DFT results

At the r²SCAN level, SrSc2 (space group I4/mmm) shows an average volume per atom of 32.9 Å3/atom.
According to r²SCAN, monoclinic SrLaZnRuO6 (space group Pc, No. 7) has an average volume per atom of 12.4 Å3/atom.